Calculated properties

Calculations on the reaction Rh(C2H4)2(acac)* + O* → Rh(CH3C(O)CHC(CH2)O)(C2H4)2* + OH* on Rh(111) (acac: acetylacetonate) with harmonic transition-state theory on RPBE//rev-vdW-DF2 yield a log10 of the forward rate constant in s⁻¹ (200 °C, per site at unit coverages) of 3.0, a log10 of the forward rate constant in s⁻¹ (300 °C, per site at unit coverages) of 4.7, a log10 of the forward rate constant in s⁻¹ (400 °C, per site at unit coverages) of 6.0 and a log10 of the backward rate constant in s⁻¹ (300 °C, per site at unit coverages) of 4.1. With harmonic transition-state theory on RPBE//rev-vdW-DF2, we obtain for the reaction Cu(acac)2* + O* → Cu(acac)* + CH3C(O)2CHC(CH3)O* on Cu(111) (acac: acetylacetonate) (remark: the saddle is only one stage's, and another may be higher; DFT didn't follow the whole path) a log10 of the forward rate constant in s⁻¹ (200 °C, per site at unit coverages) of -2.0, a log10 of the forward rate constant in s⁻¹ (300 °C, per site at unit coverages) of 0.2, a log10 of the forward rate constant in s⁻¹ (400 °C, per site at unit coverages) of 1.7 and a log10 of the backward rate constant in s⁻¹ (300 °C, per site at unit coverages) of 2.5.